Calculated properties

a 4-atom In cluster on bare β-Mo2N(001), lowest heaped or upright form / DFT-PBEsol / d$_{min}$(In-In) in the cluster 2.84 angstrom / closest contact with a surface N atom 2.38 angstrom / total Bader charge of the cluster 0.04 e / sum of the Hirshfeld spin moments of the cluster atoms 0.0 μ_B / adhesion energy relative to the free cluster frozen in its supported geometry (positive = bound) 7.51 eV